{"compound": "ZrLiKF6", "space_group": "F-43m", "method": "DFT (r2SCAN)", "E_f [eV atom⁻¹]": -3.65}
{"compound": "BaAu", "space_group": "Cmcm", "method": "DFT (PBEsol)", "phonon-limited resistivity along the most conductive direction at 300 K [micro-ohm cm]": 15.84, "maximum-to-minimum directional resistivity ratio": 2.19, "ρ_ph(77 K) from Ziman's resistivity formula [micro-ohm cm]": 5.17, "phonon-limited TCR at 300 K [% per K]": 0.34, "Drude relaxation time at 300 K [fs]": 12.0, "DFT-PBEsol intraband plasma frequency [eV]": 4.26}
{"compound": "Nb3LiNa2O9", "space_group": "P3c1", "method": "evGW0 from r2SCAN", "minimum direct band gap (evGW0) [eV]": 5.28}
{"compound": "TlRaCoF6", "space_group": "F-43m", "method": "r2SCAN+U", "mean atomic volume [A^3/atom]": 15.8}
{"compound": "Mg2GaN", "space_group": "P63/mmc", "method": "r2SCAN+rVV10, from the optical spectrum", "Drude plasma frequency [eV]": 4.80}
{"compound": "Na2IrHF6", "space_group": "C2/m", "method": "DFT (r2SCAN)", "D_calc [g/cm3]": 4.81, "energy relative to the most stable decomposition products [meV atom⁻¹]": 108, "cohesive energy E_c [eV atom⁻¹]": 3.82}
{"compound": "V2B3", "space_group": "Cmcm", "system": "compare: mixture", "method": "LDA against the same mixture", "LDA decomposition energy (compound minus competing-phase mixture) [meV atom⁻¹]": -4}
{"compound": "Tl5SbO4", "space_group": "P2/m", "method": "hybrid DFT (HSE06)", "calculated electronic band gap [eV]": 0.00}
{"compound": "XeCl2", "space_group": "I4/mmm", "method": "hybrid DFT (HSE06)", "calculated minimum vertical gap between the valence and conduction bands [eV]": 4.35}
{"compound": "BiLi3Br6", "space_group": "R3", "method": "DFT (r2SCAN)", "mean atomic volume [A^3/atom]": 26.7}
{"compound": "In2PtLi", "space_group": "Fm-3m", "method": "r2SCAN+rVV10", "mean atomic volume [A^3/atom]": 17.3}
{"compound": "Cs2TlAsBr6", "space_group": "R-3", "method": "r2SCAN+rVV10", "calculated electronic band gap [eV]": 1.16}
{"compound": "CuSeCN", "space_group": "P63mc", "method": "r2SCAN+rVV10", "net magnetic moment μ [μ_B/atom]": 0.00}
{"compound": "GaCsO2", "space_group": "Ima2", "method": "DFT (r2SCAN)", "D_calc [g/cm3]": 5.46, "cohesive energy E_c [eV atom⁻¹]": 4.28}
{"compound": "BiBaO2I", "space_group": "Cmcm", "method": "PET-OMAD, Reuss's bound at 300 K (on a structure that the potential relaxed and DFT didn't)", "Reuss-averaged bulk modulus B_R at 300 K (ML potential) [GPa]": 27}
{"compound": "ReDyB2", "space_group": "Pnma", "method": "DFT (r2SCAN)", "D_calc [g/cm3]": 12.24, "energy relative to the most stable decomposition products [meV atom⁻¹]": -13, "total DOS at the Fermi energy [per eV per atom]": 0.11}
{"compound": "NiCsP", "space_group": "Cmcm", "method": "r2SCAN+rVV10", "current spin polarization (I_maj − I_min)/(I_maj + I_min) [%]": 0.0, "Fermi velocity (RMS average) [10⁵ m/s]": 6.51, "ρλ figure of merit [10⁻¹⁶ Ω m²]": 35.0, "product of bulk resistivity and mean free path along the most favourable axis [10⁻¹⁶ Ω m²]": 11.7, "ħω_p (max) [eV]": 5.33}
{"compound": "Cu2LaNaP2", "space_group": "P-3m1", "method": "DFT (r2SCAN)", "minimum over directions of the r2SCAN phonon-limited resistivity ρ at 300 K [micro-ohm cm]": 33.97}
{"compound": "Li5Ti3Ge2O5(BO3)5", "space_group": "P21/m", "method": "DFT (r2SCAN)", "net magnetic moment μ [μ_B/atom]": 0.00}
{"compound": "PdP2", "space_group": "R-3", "method": "DFT (r2SCAN)", "E_f [eV atom⁻¹]": -0.23}
{"compound": "NbTiB4", "space_group": "P6/mmm", "method": "phonons alone in PBEsol, at 300 K", "electron mean free path at 300 K [nm]": 17.6}
{"compound": "BaAuBr", "space_group": "P-3m1", "method": "r2SCAN+rVV10", "mean atomic volume [A^3/atom]": 34.6}
{"compound": "V2TiCa2F18", "space_group": "P-1", "method": "DFT (r2SCAN)", "net magnetic moment μ [μ_B/atom]": 0.00}
{"compound": "LaAuAl4Ge2", "space_group": "R-3m", "method": "DFT (PBEsol)", "bulk resistivity at room temperature [micro-ohm cm]": 19.0}